{"compound": "InS", "space_group": "R3m", "system": "2D sheet, layer count 1", "method": "DFT (LDA)", "VBM depth below vacuum [eV]": 6.61}
{"compound": "HgGeBr5Cl", "system": "sheet", "method": "DFT (LDA)", "remark": "doubtful", "VBM depth below vacuum [eV]": 7.04}
{"compound": "HfSiC2", "space_group": "R3m", "system": "(11-20) surface, 5.0 Å film", "method": "DFT-PBEsol", "VBM depth below vacuum [eV]": 3.73}
{"compound": "SnPtS2Se2", "space_group": "C2/m", "system": "2D sheet, layer count 1", "method": "PBE+D3(BJ)", "VBM depth below vacuum [eV]": 5.42}
{"compound": "Sn2SSe3", "space_group": "Cm", "system": "2D sheet, 3-layer stack", "method": "r2SCAN+D3(BJ)", "remark": "doubtful", "VBM depth below vacuum [eV]": 6.20}
{"compound": "Sc2AlN3", "space_group": "Cmc21", "system": "(100) surface, 10.6 Å film", "method": "DFT (LDA)", "VBM depth below vacuum [eV]": 3.04}
{"compound": "Zn5Se4Te(11-20) slab", "space_group": "R3m", "system": "4.0 Å thin film", "method": "SCAN", "VBM depth below vacuum [eV]": 5.84}
{"compound": "Cd3SSeTe(0 1 0) slab", "space_group": "Cm", "system": "4.4 Å thin film", "method": "DFT (LDA)", "VBM depth below vacuum [eV]": 5.91}
{"compound": "Ga2AlP2As", "space_group": "P3m1", "system": "(11-20) surface, 4.0 Å film", "method": "PBEsol+D3", "VBM depth below vacuum [eV]": 5.56}
{"compound": "zinc-blende HgSe(1 1 0) slab", "space_group": "F-43m", "system": "6.5 Å thin film", "method": "DFT-PBEsol", "VBM depth below vacuum [eV]": 5.27, "observed": "HgSe (F-43m): ionisation energy 5.8 eV (photoelectric threshold)"}
{"compound": "WTe2", "system": "sheet", "method": "DFT-PBE", "VBM depth below vacuum [eV]": 4.69}
{"compound": "2H-ZnS(11-20) slab", "system": "7.6 Å thin film", "method": "PBE+D4", "VBM depth below vacuum [eV]": 6.18, "observed": "ZnS (phase not stated): ionisation energy 7.6 eV"}
{"compound": "GeSi2N4(0 1 0) slab", "space_group": "P21/m", "system": "4.4 Å thin film", "method": "HSE06@PBE", "VBM depth below vacuum [eV]": 6.77}
{"compound": "Si2N2O", "system": "(110) film, about 9 Å thick", "method": "HSE06@PBE", "VBM depth below vacuum [eV]": 7.69}
{"compound": "Cs2SnI6(1 1 1) slab", "space_group": "Fm-3m", "system": "7.0 Å thin film", "method": "HSE06@PBE", "VBM depth below vacuum [eV]": 6.41, "observed": "Cs2SnI6 (Fm-3m): ionisation energy 5.92 eV (approximate value, X-ray photoelectron spectroscopy)"}
{"compound": "GeAsSe", "system": "sheet", "method": "HSE06@PBE", "VBM depth below vacuum [eV]": 6.18}